Computed values

Task: estimate the DFT-HSE06 result for a silicon-for-hafnium substitution paired with a tungsten-for-hafnium substitution (Si(Hf)–W(Hf)) in monoclinic HfO₂ (charge +1, spin 1/2, about C1 symmetry, nucleus: Hf with 7 O at 2.04 to 2.25 Å, 3.42 Å from the atom with the most spin) (remark: hardly checked against measurements for such a metal; the isotropic part lacks core polarization).
Answer: isotropic ¹⁷⁷Hf hyperfine coupling a 13.7 MHz and axial ¹⁷⁷Hf hyperfine coupling b (A∥ = a + 2b) 0.43 MHz